According to r2SCAN, La2Cu3InGa4 (space group P-4m2, tetragonal) has an electrons per atom (filled shells, In 5s) of 0.9, a band centre from the Fermi level (filled shells, In 5s) of -6.35 eV, an electrons per atom (filled shells, In 5p) of 2.1, a band centre from the Fermi level (filled shells, In 5p) of -3.40 eV, an electrons per atom (filled shells, Ga 4s) of 1.2 and a band centre from the Fermi level (filled shells, Ga 4s) of -6.32 eV.
According to r²SCAN+U, Cs4Np3Si4O17 (space group C2/m) has an electrons per atom (filled shells, Si 3p) of 0.9, a band centre from the valence band top (filled shells, Si 3p) of -5.06 eV, an electrons per atom (filled shells, O 2p) of 4.9 and a band centre from the valence band top (filled shells, O 2p) of -3.33 eV.
According to r2SCAN, Pt3Cu8 (space group C2/m, monoclinic) has an electrons per atom (filled shells, Pt 5d) of 9.3, a band centre from the Fermi level (filled shells, Pt 5d) of -3.24 eV, an electrons per atom (filled shells, Cu 3d) of 9.8 and a band centre from the Fermi level (filled shells, Cu 3d) of -2.65 eV.
According to r2SCAN, TiNi4Pt (space group P6/mmm) has an electrons per atom (filled shells, Ti 3d) of 2.9, a band centre from the Fermi level (filled shells, Ti 3d) of -2.68 eV, an electrons per atom (filled shells, Ni 3d) of 8.8, a band centre from the Fermi level (filled shells, Ni 3d) of -2.03 eV, an electrons per atom (filled shells, Pt 5d) of 9.0 and a band centre from the Fermi level (filled shells, Pt 5d) of -4.28 eV.
At the r2SCAN level, La5Ir2Au2 (space group Cmce, orthorhombic) shows an electrons per atom (filled shells, La 5d) of 2.2, a band centre from the Fermi level (filled shells, La 5d) of -2.35 eV, an electrons per atom (filled shells, La 4f) of 0.2, a band centre from the Fermi level (filled shells, La 4f) of -2.10 eV, an electrons per atom (filled shells, Ir 5d) of 8.0 and a band centre from the Fermi level (filled shells, Ir 5d) of -2.63 eV.
According to r²SCAN+rVV10, CsH4I3 (space group C2/m, monoclinic) has an electrons per atom (filled shells, Cs 5p) of 6.0, a band centre from the valence band top (filled shells, Cs 5p) of -7.57 eV, an electrons per atom (filled shells, H 1s) of 1.0, a band centre from the valence band top (filled shells, H 1s) of -4.99 eV, an electrons per atom (filled shells, I 5p) of 5.2 and a band centre from the valence band top (filled shells, I 5p) of -1.43 eV.
According to r²SCAN+U, Y3Ga3V2O12 (space group C2/c) has an electrons per atom (filled shells, Y 4d) of 1.1, a band centre from the valence band top (filled shells, Y 4d) of -4.55 eV, an electrons per atom (filled shells, Ga 4s) of 0.5, a band centre from the valence band top (filled shells, Ga 4s) of -7.18 eV, an electrons per atom (filled shells, Ga 4p) of 0.8 and a band centre from the valence band top (filled shells, Ga 4p) of -5.17 eV.
According to r2SCAN, Y2Rh3PtGe4 (space group P-4m2) has an electrons per atom (filled shells, Ge 4s) of 1.3, a band centre from the Fermi level (filled shells, Ge 4s) of -9.49 eV, an electrons per atom (filled shells, Ge 4p) of 2.8 and a band centre from the Fermi level (filled shells, Ge 4p) of -3.83 eV.
According to r²SCAN+rVV10, Nb2Se9 (space group P-1, triclinic) has an electrons per atom (filled shells, Nb 4d) of 4.1, a band centre from the valence band top (filled shells, Nb 4d) of -2.70 eV, an electrons per atom (filled shells, Se 4p) of 4.2 and a band centre from the valence band top (filled shells, Se 4p) of -3.36 eV.
According to r2SCAN, LaNiAlN (space group P4/nmm, tetragonal) has an electrons per atom (filled shells, Al 3p) of 1.9, a band centre from the Fermi level (filled shells, Al 3p) of -2.93 eV, an electrons per atom (filled shells, N 2p) of 4.1 and a band centre from the Fermi level (filled shells, N 2p) of -3.16 eV.
At the r2SCAN level, Ca4Ir (space group I4_1/amd, tetragonal) shows an electrons per atom (filled shells, Ir 5d) of 8.9 and a band centre from the Fermi level (filled shells, Ir 5d) of -2.07 eV.
According to r²SCAN+U, Co5(HPO4)2(PO4)2·4H2O (space group C2/c, monoclinic) has an electrons per atom (filled shells, Co 3d) of 7.2, a band centre from the valence band top (filled shells, Co 3d) of -2.29 eV, an electrons per atom (filled shells, H 1s) of 0.4, a band centre from the valence band top (filled shells, H 1s) of -8.09 eV, an electrons per atom (filled shells, P 3p) of 1.1 and a band centre from the valence band top (filled shells, P 3p) of -5.70 eV.
According to r2SCAN, La11Rh4Ag9 (space group Cmmm, orthorhombic) has an electrons per atom (filled shells, La 5d) of 2.2, a band centre from the Fermi level (filled shells, La 5d) of -1.94 eV, an electrons per atom (filled shells, La 4f) of 0.2, a band centre from the Fermi level (filled shells, La 4f) of -1.83 eV, an electrons per atom (filled shells, Rh 4d) of 8.4 and a band centre from the Fermi level (filled shells, Rh 4d) of -2.42 eV.
According to r²SCAN+rVV10, Bi2Se2IBr (space group P3m1, trigonal) has an electrons per atom (filled shells, Bi 6s) of 2.0, a band centre from the valence band top (filled shells, Bi 6s) of -10.10 eV, an electrons per atom (filled shells, Bi 6p) of 2.3, an electrons per atom (filled shells, Se 4p) of 4.5, a band centre from the valence band top (filled shells, Se 4p) of -1.98 eV and an electrons per atom (filled shells, I 5p) of 5.3.
At the r2SCAN level, SrScZn2Ga2 (space group P-3m1, trigonal) shows an electrons per atom (filled shells, Ga 4p) of 3.3 and a band centre from the Fermi level (filled shells, Ga 4p) of -2.31 eV.
At the r2SCAN level, La12AgIn3 (space group P4/mmm, tetragonal) shows an electrons per atom (filled shells, La 5d) of 2.3, a band centre from the Fermi level (filled shells, La 5d) of -0.99 eV, an electrons per atom (filled shells, La 4f) of 0.1, a band centre from the Fermi level (filled shells, La 4f) of -0.73 eV, an electrons per atom (filled shells, Ag 4d) of 9.7 and a band centre from the Fermi level (filled shells, Ag 4d) of -4.49 eV.
According to r2SCAN, YNiGe3 (space group I4mm, tetragonal) has an electrons per atom (filled shells, Y 4d) of 2.1, a band centre from the Fermi level (filled shells, Y 4d) of -3.53 eV, an electrons per atom (filled shells, Ni 3d) of 8.9, a band centre from the Fermi level (filled shells, Ni 3d) of -2.85 eV, an electrons per atom (filled shells, Ge 4s) of 1.4 and a band centre from the Fermi level (filled shells, Ge 4s) of -8.99 eV.
At the r²SCAN+U level, KAgPu2Cl8 (space group P2/m, monoclinic) shows an electrons per atom (filled shells, K 3p) of 6.0, a band centre from the valence band top (filled shells, K 3p) of -12.25 eV, an electrons per atom (filled shells, Ag 4d) of 9.9, a band centre from the valence band top (filled shells, Ag 4d) of -1.64 eV, an electrons per atom (filled shells, Pu 6d) of 1.7 and an electrons per atom (filled shells, Pu 5f) of 5.2.
According to r2SCAN, CaZr2S4 (space group Cmcm) has an electrons per atom (filled shells, Zr 4d) of 2.9, an electrons per atom (filled shells, S 3p) of 4.8 and a band centre from the Fermi level (filled shells, S 3p) of -4.61 eV.
At the r2SCAN level, Zr4GeSb7 (space group Pm, monoclinic) shows an electrons per atom (filled shells, Zr 4d) of 3.2, a band centre from the Fermi level (filled shells, Zr 4d) of -2.32 eV, an electrons per atom (filled shells, Ge 4s) of 1.5, a band centre from the Fermi level (filled shells, Ge 4s) of -8.35 eV, an electrons per atom (filled shells, Ge 4p) of 2.8 and a band centre from the Fermi level (filled shells, Ge 4p) of -3.19 eV.
At the r2SCAN level, Ba2LaCu2TaO8 (space group P4/mmm, tetragonal) shows an electrons per atom (filled shells, Ba 5p) of 5.9, a band centre from the valence band top (filled shells, Ba 5p) of -11.38 eV, an electrons per atom (filled shells, La 5d) of 1.2, a band centre from the valence band top (filled shells, La 5d) of -3.15 eV, an electrons per atom (filled shells, La 4f) of 0.3 and a band centre from the valence band top (filled shells, La 4f) of -1.92 eV.
According to r2SCAN, La2Pd3Si (space group Pmm2) has an electrons per atom (filled shells, La 5d) of 2.0, a band centre from the Fermi level (filled shells, La 5d) of -2.51 eV, an electrons per atom (filled shells, La 4f) of 0.2, a band centre from the Fermi level (filled shells, La 4f) of -2.07 eV, an electrons per atom (filled shells, Pd 4d) of 9.3 and a band centre from the Fermi level (filled shells, Pd 4d) of -3.25 eV.
At the r2SCAN level, Pd7As2Se2 (space group C2/m, monoclinic) shows an electrons per atom (filled shells, Pd 4d) of 9.2, a band centre from the Fermi level (filled shells, Pd 4d) of -3.03 eV, an electrons per atom (filled shells, As 4s) of 1.7, a band centre from the Fermi level (filled shells, As 4s) of -11.75 eV, an electrons per atom (filled shells, As 4p) of 3.3 and a band centre from the Fermi level (filled shells, As 4p) of -4.51 eV.
According to r2SCAN, Mg4PdAg3 (space group P4/mmm, tetragonal) has an electrons per atom (filled shells, Pd 4d) of 9.7, a band centre from the Fermi level (filled shells, Pd 4d) of -3.11 eV, an electrons per atom (filled shells, Ag 4d) of 9.9 and a band centre from the Fermi level (filled shells, Ag 4d) of -5.38 eV.
According to r²SCAN+U, Co2Fe3Sb(PO4)6 (space group P1, triclinic) has an electrons per atom (filled shells, Co 3d) of 7.1, a band centre from the valence band top (filled shells, Co 3d) of -2.57 eV, an electrons per atom (filled shells, Fe 3d) of 5.6, a band centre from the valence band top (filled shells, Fe 3d) of -5.68 eV, an electrons per atom (filled shells, Sb 5s) of 0.7 and a band centre from the valence band top (filled shells, Sb 5s) of -10.53 eV.
According to r2SCAN, SrAg2F8 (space group I422, tetragonal) has an electrons per atom (filled shells, Ag 4d) of 8.9, a band centre from the valence band top (filled shells, Ag 4d) of -2.94 eV, an electrons per atom (filled shells, F 2p) of 5.6 and a band centre from the valence band top (filled shells, F 2p) of -2.01 eV.
According to r²SCAN+rVV10, C2H6N8O3 (space group P-1, triclinic) has an electrons per atom (filled shells, N 2p) of 3.3 and a band centre from the valence band top (filled shells, N 2p) of -5.40 eV.
According to r2SCAN, Co2IrPd (space group P4/mmm, tetragonal) has an electrons per atom (filled shells, Co 3d) of 7.6, a band centre from the Fermi level (filled shells, Co 3d) of -2.96 eV, an electrons per atom (filled shells, Ir 5d) of 8.1, a band centre from the Fermi level (filled shells, Ir 5d) of -3.40 eV, an electrons per atom (filled shells, Pd 4d) of 9.3 and a band centre from the Fermi level (filled shells, Pd 4d) of -3.35 eV.
At the r²SCAN+rVV10 level, Ca4BiAsI2 (space group P2/m, monoclinic) shows an electrons per atom (filled shells, Bi 6s) of 1.8, a band centre from the valence band top (filled shells, Bi 6s) of -9.80 eV, an electrons per atom (filled shells, Bi 6p) of 5.0, a band centre from the valence band top (filled shells, Bi 6p) of -1.07 eV, an electrons per atom (filled shells, As 4s) of 1.8 and a band centre from the valence band top (filled shells, As 4s) of -9.61 eV.
According to r2SCAN, GdLuO3 (space group Pnma, orthorhombic) has an electrons per atom (filled shells, Gd 5d) of 1.2, a band centre from the valence band top (filled shells, Gd 5d) of -2.47 eV, an electrons per atom (filled shells, Gd 4f) of 7.1, a band centre from the valence band top (filled shells, Gd 4f) of -2.71 eV, an electrons per atom (filled shells, Lu 5d) of 1.2 and a band centre from the valence band top (filled shells, Lu 5d) of -2.62 eV.
According to r²SCAN+rVV10, CsYIn2Br6 (space group R3, rhombohedral) has an electrons per atom (filled shells, Cs 5p) of 6.0, a band centre from the valence band top (filled shells, Cs 5p) of -7.65 eV, an electrons per atom (filled shells, Y 4d) of 1.6, an electrons per atom (filled shells, In 5s) of 1.9, a band centre from the valence band top (filled shells, In 5s) of -2.28 eV and an electrons per atom (filled shells, In 5p) of 0.8.
At the r2SCAN level, (NH4)3Ga2(PO4)3 (space group C2/c) shows an electrons per atom (filled shells, Ga 4p) of 0.8, a band centre from the valence band top (filled shells, Ga 4p) of -4.97 eV, an electrons per atom (filled shells, P 3p) of 1.1, a band centre from the valence band top (filled shells, P 3p) of -4.81 eV, an electrons per atom (filled shells, O 2p) of 5.0 and a band centre from the valence band top (filled shells, O 2p) of -2.57 eV.